r2SCAN predicts that He interstitial migration in Ni2Si (Pnma) (at the highest saddle for diffusion in three dimensions, He next to 3 Ni and 1 Si) has a lower local-mode energy ħω_⊥ of helium transverse to the path (frozen host) of 65 meV and a higher He vibrational frequency ħω normal to the jump path in a rigid host lattice of 78 meV.
RPBE gives He interstitial migration in Co (P63/mmc) (ferromagnetic, at the highest saddle for diffusion along [001], He next to 6 Co) a lower local-mode energy ħω_⊥ of helium transverse to the path (frozen host) of 39 meV and a higher He vibrational frequency ħω normal to the jump path in a rigid host lattice of 39 meV.
r2SCAN predicts that helium trapped by the carbon vacancy in TiC (Fm-3m) (He next to 6 Ti and 12 C) has a lowest of the three local vibrational mode energies of He (host atoms fixed) of 35 meV, a second-lowest of the three local vibrational mode energies of He (host atoms fixed) of 35 meV and an energy of the highest of the three local vibrational modes of He in a frozen host lattice of 35 meV.